Calculated properties

BaSi2 (R-3m), As substituting for Si (site 2 of 2), 1 in 16 / r2SCAN / length of lattice vector a 4.041 Å / c lattice constant 33.87 Å / ⟨d⟩ from the doped site to its 3 NNs 2.518 Å / per-atom volume change ΔV/V0 0.511 %
Zr2FeSi2 (C2/m) / SevenNet-0 (machine-learned potential) (remark: without LO-TO splitting) / highest Γ-point phonon frequency 410 cm-1